| compound | case | functional | Wiberg bond order from Ni to ammonia | lowest Wiberg bond order from Ni to water | highest Wiberg bond order from Ni to water |
|---|---|---|---|---|---|
| aqueous [Ni(NH3)(H2O)5]³⁺ | octahedral, doublet | ωB97M-V/SMD//B3LYP-D4 with no outer waters | 0.59 | 0.25 | 0.30 |